DFT results

r2SCAN on r2SCAN+rVV10 geometries run on O(2×1)/Mo(110) with threefold-hollow adsorption at θ_O = 0.5, surface Mo atom (bonded to O and 10 Mo, and to Br of the adsorbate; 1.1 Å below the adsorbate-free surface's top heavy atom) beside reacted HBr (split into Br (on Mo) and H (on Mo)), coverage 0.89 per nm² (remark: other products may be lower) finished: net Bader charge of the molybdenum atom in the ground state = 0.46 e, net Bader charge of the core-ionized molybdenum atom, core-hole charge included = 0.01 e